Task: estimate the r2SCAN ΔSCF result for the $\mathrm{B_{Si}}$–$\mathrm{F_{O}}$ pair in zircon-type HfSiO$_{4}$ (charge 0, atom: Hf with 7 O at 2.09 to 2.30 Å and 1 F at 2.21 Å, 2.2 Å from the defect) (remark: such values missed their lab check, which had only other elements; the frozen core may make Hf's shifts 10 to 20% too large).
Answer: binding-energy shift of the Hf 4f photoemission peak from its position in the defect-free material 0.21 eV, Hf 4f BE shift due to initial-state effects, relative to the perfect lattice 0.18 eV and screening contribution to the Hf 4f binding-energy shift with respect to the pristine crystal 0.03 eV

Task: estimate the r2SCAN ΔSCF on HSE06 geometries result for a Hf atom (bonded to 8 O at 2.04 to 2.66 Å; 4.7 Å from the defect's centre; 0.7 Å into the orthorhombic Hf0.5Zr0.5O2 from the interface) at an O vacancy with added H (charge +3; 1.4 Å into the amorphous SiO2 from the interface) in a stack of o-Hf$_{0.5}$Zr$_{0.5}$O$_{2}$(100) on a-SiO$_{2}$ (remark: atoms' shifts narrowly missed their lab check; one small model of the interface; the alloy is an ordered stand-in; includes a wider rearrangement of the stack; atoms move off their sites; the passivant doesn't stay bonded at the defect; the frozen core made Hf's shifts 21% too large in test molecules).
Answer: ΔBE (Hf 4f, same atom, with defect minus without) 1.09 eV

Q: What does LAK ΔSCF on r2SCAN geometries give for a Hf atom (bonded to 5 O at 2.05 to 2.22 Å; 2.1 Å from the defect's centre; 2.8 Å into the monoclinic HfO2(001) from the electrode's outer plane) at an O vacancy (4.5 Å into the monoclinic HfO2(001) from the electrode's outer plane) in a stack of TiN(111)/HfO$_{2}$(001)/TiN(111) heterostructure with HfO$_{2}$ in the monoclinic phase (remark: atoms' shifts narrowly missed their lab check; one small model of the interface; without the defect, a final state screened by an electron from the metal, up to 1 eV under the poorly screened one; a final state screened by an electron from the metal, up to 1 eV under the poorly screened one; the frozen core made Hf's shifts 21% too large in test molecules)?
A: The ΔBE (Hf 4f, same atom, with defect minus without) is -0.40 eV.

Q: What does r2SCAN ΔSCF on HSE06 geometries give for a Hf atom (bonded to 5 O at 1.99 to 2.15 Å; 2.0 Å from the defect's centre; 0.6 Å into the amorphous HfO2 from the interface) at an O vacancy (charge 0; 2.0 Å into the amorphous HfO2 from the interface) in a stack of bilayer of a-HfO$_{2}$ on top of a-InGa$_{3}$Zn$_{2}$O$_{8}$ (remark: atoms' shifts narrowly missed their lab check; one small model of the interface; this charge may be bound only by the small cell; the frozen core made Hf's shifts 21% too large in test molecules)?
A: The ΔBE (Hf 4f, same atom, with defect minus without) is -0.74 eV.

Task: estimate the r2SCAN ΔSCF on HSE06 geometries result for a Hf atom (bonded to 5 O at 1.87 to 2.10 Å; 3.6 Å from the defect's centre; 4.0 Å into the amorphous HfO2 from the SiO2/HfO2 interface nearest the channel's lower face) at interstitial H (charge +1; 2.4 Å into the amorphous HfO2 from the SiO2/HfO2 interface nearest the channel's lower face) in a stack of HfO$_{2}$ on Si(110) with an interfacial SiO$_{2}$ layer (remark: atoms' shifts narrowly missed their lab check; one small model of the interface; a final state kept from drawing electrons into an empty level; the frozen core made Hf's shifts 21% too large in test molecules).
Answer: Hf 4f XPS peak shift toward higher binding energy from the average position inside the amorphous HfO$_{2}$ before the defect is introduced -0.31 eV

Q: What does HSE06 ΔSCF give for a Hf atom (bonded to 5 O at 2.03 to 2.46 Å and 1 N at 2.08 Å; bonded to the added N; 0.3 Å into the amorphous HfO2 from the interface) at an O vacancy with added N (charge -1; 0.9 Å into the amorphous InGaZn4O7 from the interface) in a stack of bilayer of a-HfO$_{2}$ on top of a-InGaZn$_{4}$O$_{7}$ (remark: atoms' shifts narrowly missed their lab check; one small model of the interface; the frozen core made Hf's shifts 21% too large in test molecules)?
A: The Hf 4f XPS peak shift toward higher binding energy from the average position inside the amorphous HfO$_{2}$ before the defect is introduced is -0.44 eV.

Q: What does r2SCAN ΔSCF give for the $\mathrm{S_{O}}$–$\mathrm{S_{O}}$ pair in m-HfO$_{2}$ (charge 0, on the O site with 3 Hf at 2.04 to 2.14 Å, atom: Hf with 5 O at 2.07 to 2.31 Å and 2 S at 2.39 to 2.43 Å, 2.4 Å from the defect) (remark: such values missed their lab check, which had only other elements; the frozen core may make Hf's shifts 10 to 20% too large)?
A: The binding-energy shift of the Hf 4f photoemission peak from its position in the defect-free material is -0.55 eV, the Hf 4f BE shift due to initial-state effects, relative to the perfect lattice is -0.25 eV and the screening contribution to the Hf 4f binding-energy shift with respect to the pristine crystal is -0.30 eV.

Q: What does HSE06 ΔSCF give for a Hf atom (bonded to 5 O at 2.00 to 2.11 Å; 2.1 Å from the defect's centre; 3.8 Å into the amorphous Hf0.5Zr0.5O2 from the SiO2/Hf0.5Zr0.5O2 interface nearest the channel's lower face) at an O vacancy (charge 0; 2.8 Å into the amorphous Hf0.5Zr0.5O2 from the SiO2/Hf0.5Zr0.5O2 interface nearest the channel's lower face) in a stack of Hf$_{0.5}$Zr$_{0.5}$O$_{2}$ on Si(001) with an interfacial SiO$_{2}$ layer (remark: atoms' shifts narrowly missed their lab check; one small model of the interface; a final state kept from drawing electrons into an empty level; the frozen core made Hf's shifts 21% too large in test molecules)?
A: The Hf 4f XPS peak shift toward higher binding energy from the average position inside the amorphous Hf$_{0.5}$Zr$_{0.5}$O$_{2}$ before the defect is introduced is -0.74 eV.

Q: What does HSE06 ΔSCF give for a Hf atom (bonded to 7 O at 2.05 to 2.52 Å; 4.7 Å from the defect's centre; 0.7 Å into the amorphous HfO2 from the interface) at an O vacancy with added H (charge +3; 1.1 Å into the amorphous In3GaZn2O8 from the interface) in a stack of amorphous HfO2 on amorphous In3GaZn2O8 (remark: atoms' shifts narrowly missed their lab check; one small model of the interface; includes a wider rearrangement of the stack; atoms move off their sites; the passivant doesn't stay bonded at the defect; the frozen core made Hf's shifts 21% too large in test molecules)?
A: The ΔBE (Hf 4f, same atom, with defect minus without) is 0.65 eV.